Simulation summary

trigonal AmAgZnP2 (space group P3m1) by r2SCAN -> ⟨q_Bader⟩(Am) 1.44 e, ⟨q_Bader⟩(Ag) 0.08 e, ⟨q_Bader⟩(Zn) 0.65 e, ⟨q_Bader⟩(P) -1.09 e
monoclinic Ca3Au7Ge4 (space group C2/m) by r2SCAN -> ⟨q_Bader⟩(Ca) 1.45 e, ⟨q_Bader⟩(Au) -0.67 e, ⟨q_Bader⟩(Ge) 0.08 e
trigonal Cs3KZn2Br8 (space group P-3m1) by r²SCAN+rVV10 -> ⟨q_Bader⟩(Cs) 0.87 e, ⟨q_Bader⟩(K) 0.82 e, ⟨q_Bader⟩(Zn) 1.03 e, ⟨q_Bader⟩(Br) -0.69 e
tetragonal SrLaSn6 (space group P4/mmm) by r2SCAN -> ⟨q_Bader⟩(Sr) 1.28 e, ⟨q_Bader⟩(La) 1.34 e, ⟨q_Bader⟩(Sn) -0.44 e